CuCdAlTe3 (Cm) was studied in r2SCAN+rVV10 and r2SCAN, where its highest thickness-shear piezoelectric coupling K² equals 0.1 %, its highest transverse thin-film piezoelectric coefficient e31,f equals 0.08 C m⁻² and its maximum energy harvesting figure of merit equals 0.1 GPa.